DFT results

r²SCAN with HSE06 band edges run on film of α-FeSi₂ on InGaAs₂(001) (remark: this method failed a lab check: a barrier's change between two contacts on one III–V crystal; this method failed a lab check: a barrier's change between two nitrides or other such compounds on Si or Ge) finished: electron barrier = -0.214 eV, hole barrier = 0.733 eV